YGa₇Al₂₄N₃₂ (yttrium gallium aluminum nitride) [No. 8], (110)-oriented surface by DFT-r2SCAN -> γ_surf 2.12 J/m²
intermetallic K₂SnBi(010) surface [No. 57] by r²SCAN+rVV10 -> γ_surf 0.39 J/m²
calcium monoaluminate(100) surface [No. 4] by DFT-r2SCAN -> γ_surf 1.39 J/m²
Ge15 O48 Sr16 Ti1(110) surface [No. 225] by DFT-r2SCAN (remark: may be polar) -> γ_surf 1.57 J/m²
As32 Ga16 Mg7 Si8 Zn1(103) surface [No. 121] by DFT-r2SCAN -> γ_surf 0.80 J/m²
TiNb₃Sn₂C₂ (titanium niobium tin carbide) [No. 156], (0001)-oriented surface by DFT-r2SCAN -> γ_surf 1.78 J/m²
La₂Pd₂O₅ (lanthanum palladium oxide) [No. 84], (110)-oriented surface by DFT-r2SCAN -> γ_surf 1.26 J/m²
intermetallic Au₇Hg(110) surface [No. 225] by DFT-PBEsol -> γ_surf 0.99 J/m²
Cd7 Cu16 Ge1 S8 Se24 Si8(112̄) surface [No. 8] by DFT-r2SCAN -> γ_surf 0.42 J/m²
N40 Pt1 Si29(001) surface [No. 1] by DFT-r2SCAN (remark: may be polar) -> γ_surf 2.37 J/m²
Cu2HgSiSe3S [Cm], (001) surface by DFT-r2SCAN -> γ_surf 0.30 J/m²
BeAlB (beryllium aluminum boride) [No. 216], (111)-oriented surface by DFT-r2SCAN -> γ_surf 1.62 J/m²